Mg7Ag (Im-3m) was studied in DFT (PBE), where its net spin moment equals 0.00 Bohr magnetons per atom.
Within r2SCAN+rVV10, NaTe (P2_1/c) is found to have a net spin moment of 0.00 Bohr magnetons per atom.